compound, space group, system, theory, remark, result
CuNiIrS4, "Imma, #74", "Rh(Ir) defect, sublattice concentration 1/4", HSE06, -, substitution energy E_sub -0.36 eV
AgCu2Zn3, "P4/mmm, #123", "(110) face, 8.0-Å-thick slab", r2SCAN+SOC, -, work function 4.58 eV
La4SbP2Se, "P2/m, #10", "neutral Sb(Se) defect, periodic cell with 32 atoms", LDA, -, "near-Fermi-level density of states (DOS, window half-width ≈ 0.4 eV) 0.265 states/eV per atom"
YCuO3, Pbcm, -, HSE06, -, formation enthalpy -2.10 eV atom⁻¹
ordered Cs0.2Rb0.8F, "C2/m, #12", "neutral Cs(Rb) defect (site 2 of 2), 30 atoms per supercell, pure elements as reference", SevenNet-l3i5+D3(BJ) (machine-learned potential), -, formation energy E_f 0.11 eV
Ba2PdAu3Ga4, P-4m2, "neutral Ga vacancy (site 1 of 3), 30-atom cell, from the pure elements", r2SCAN+SOC, doubtful: it includes the strain energy of another functional's geometry, formation energy E_f 1.00 eV
Sr2AuAl7, "P4mm, #99", "neutral Va(Al) defect (site 4 of 5), periodic cell with 40 atoms", HSE12s, -, "near-Fermi-level density of states (DOS, window half-width ≈ 0.4 eV) 0.291 states/eV per atom"
Ag2In2SeTe3, "C2, #5", -, PBEsol+D3(BJ), doubtful: it includes the strain energy of another functional's geometry, formation enthalpy -0.13 eV atom⁻¹
skutterudite SrPt4Ge12, -, -, PBEsol, -, "near-Fermi-level density of states (DOS, window half-width ≈ 0.4 eV) 0.467 states/eV per atom"
WC-type HfS, P-6m2, "Br substituting for S, 1 in 18", PET-OMat-S (machine-learned potential), -, substitution energy E_sub 2.80 eV
Y2Ag2Te3Se, "P-3m1, #164", -, r²SCAN, -, harmonic mean of the directional hole effective masses 0.259 m_0; ΔE_mix vs. P-3m1 YAgSe2 and P-3m1 YAgTe2 10.98 meV/atom
Sc6AgTe2, "P-62m, #189", -, r²SCAN, -, formation enthalpy -0.69 eV atom⁻¹